Simulation summary

- ordered Mg0.25Zn0.75S0.5Se0.5 in P3m1, neutral Zn self-interstitial, 64-atom cell: DFT-PBEsol (remark: doubtful) net spin magnetic moment per cell 0.220 Bohr magnetons, highest spin magnetic moment among all atomic sites 0.065 Bohr magnetons
- Cs3Ag2Cl3Br2 in I4/mmm, (100) surface, 10.2 Å film: DFT-HSE06 electron affinity 2.3 eV
- ordered Sn0.8Ge0.2Te in I4, (100) surface, 14.7 Å film: DFT-r2SCAN VBM depth below vacuum 4.5 eV
- Ca3Mg2Ag in P4/mmm, (110) surface, 10.5 Å film: MGGAC calculated Eg 0.0 eV